Calculated properties

Q: What does DFT (r2SCAN) give for the (100) surface of YAlGeO5 (Pbam) (ending in half a plane of Al2O2 over 2 O)?
A: The filled surface states above valence top is 0.28 eV, the empty surface states below conduction bottom is 0.52 eV and the tensile surface stress averaged over directions is 2.4 N/m.

Task: estimate the DFT (r2SCAN) result for the PrSiP<sub>3</sub>(110) surface (Pna2<sub>1</sub>) (outermost layer Pr, subsurface P, Pr, SiP, SiP<sub>2</sub>, P, Si, 4 P, P and PrP<sub>2</sub>) (remark: 4f levels left out).
Answer: theoretical gap at face 0.49 eV

Q: What does r2SCAN+rVV10 give for KN<sub>2</sub>SO<sub>2</sub>F<sub>5</sub> (P2<sub>1</sub>/m)?
A: The layer thickness between outermost nuclei is 9.87 Å, the layer spacing in the crystal is 10.33 Å and the shortest contact between layers is 2.83 Å.

Q: What does r2SCAN+rVV10 with HSE06 band edges give for Ge on Sb's site in RbSb2 (C2/m) (site 4i at 0.1 0 0.61)?
A: The unpaired electrons (charge 0) is 1 and the unpaired electrons (charge -1) is 0.00.

Task: estimate the DFT (r2SCAN) result for the Si-H pair (Si<sub>C</sub>–H<sub>i</sub>) in 4H-silicon carbide.
Answer: metastable transition level above valence band (+1/0) 1.72 eV and metastable transition level above valence band (0/-1) 1.20 eV

Q: What does DFT (r2SCAN) give for a neutral vacant Gd site in gadolinium bismuth oxide (Gd<sub>3</sub>BiO<sub>7</sub>) (P-1) (Wyckoff 2i, x = 0.26, y = 0.48, z = 0.39, gadolinium-rich growth)?
A: The formation energy is 12.00 eV.

Q: What does hybrid DFT (HSE06) give for the C-vacancy pair (C<sub>Si</sub>–Va<sub>Ge</sub>) in zinc blende SiGe (ordered arrangement of the alloy atoms) (remark: C_Si–v_Ge(-1) can rearrange into a lower defect; C_Si(0) can rearrange into a lower defect; v_Ge(-1) can rearrange into a lower defect)?
A: The binding energy (positive if they attract) (C_Si(0) + v_Ge(-1) → C_Si–v_Ge(-1)) is 0.36 eV.

Q: What does r2SCAN with HSE06 band edges give for Ti-site La in cubic strontium titanate (Pm-3m) (remark: The perfect crystal gains by a distortion that a defect or a carrier set off in another calculation, so it is probably unstable at 0 K, and these numbers are for the undistorted form)?
A: The emission width at 300 K (electron capture at charge 0) is 0.75 eV.

Task: estimate the DFT (r2SCAN) result for a neutral Ge vacancy in L12 Mn3Ge (Pm-3m) (Ge-rich) (remark: ends as Mn on Ge's site beside a vacancy of Mn).
Answer: unrelaxed formation energy 3.14 eV and change of net moment 0.1 μB

Task: estimate the DFT (r2SCAN) result for the (001) surface of PbGaO(BO3) (Pnma) (ending in O over Pb, B, 2 O, O and 2 Ga, from the bulk band edges).
Answer: electron affinity 3.91 eV

Task: estimate the DFT (r2SCAN) result for the (100) face of thallium tantalum sulfide (TlTaS<sub>3</sub>) (Pnma) (outermost layer Tl (out of TlS), subsurface S, a half-occupied layer of S, Ta, TlS, S (out of TlS) and Ta).
Answer: outer atoms move out from slab middle (Tl) -0.34 Å

Q: What does hybrid DFT (HSE06) give for the PdGeSeS<sub>2</sub>(100) surface (C2/m) (outermost layer S, subsurface S and Pd, from the bulk band edges)?
A: The electron affinity is 4.44 eV.

Q: What does DFT (r2SCAN) give for the (100) face of scandium selenide (Sc<sub>3</sub>Se<sub>4</sub>) (C2/m) (outermost layer a half-occupied layer of Sc, subsurface 2 Se)?
A: The surface energy is 0.78 J/m².

Q: What does r2SCAN with HSE06 band edges give for Si-site P in SrSi<sub>7</sub>N<sub>10</sub> (Pc) (Wyckoff site 2a, (x, y, z) = (0.65, 0.38, 0.28), atomic chemical potentials minimizing the defect formation energy) (remark: further charges may be stable)?
A: The formation energy with Fermi level in mid gap is 0.99 eV.

Task: estimate the r2SCAN+rVV10 with HSE06 band edges result for Li on Cd's site in CdZnSe2 (P-4m2) (in the growth that favours it most).
Answer: formation energy with Fermi level in mid gap 0.14 eV

Task: estimate the r2SCAN+rVV10 result for the Gd(NO<sub>3</sub>)(OH)<sub>2</sub>(10-1) surface (P2<sub>1</sub>) (outermost layer 2 O, subsurface H).
Answer: surface energy 0.57 J/m²